[vdW-DF-cx] rutile chromium dioxide(1 0 0), 11.1 Å film (remark: doubtful: it includes the strain energy of another functional's geometry): surface energy = 1.47 J/m²